Q: What does PET-MAD-S 1.6 (machine-learned potential) give for magnesium zinc oxide (MgZnO2) in Cm?
A: The bulk modulus is 132 GPa.

Q: What does rev-vdW-DF2 give for tetragonal BiOBr (+1.5% [100] uniaxial strain, lateral dimensions fixed) (remark: doubtful)?
A: The hole mass (harmonic mean over directions) is 1.191 m_e.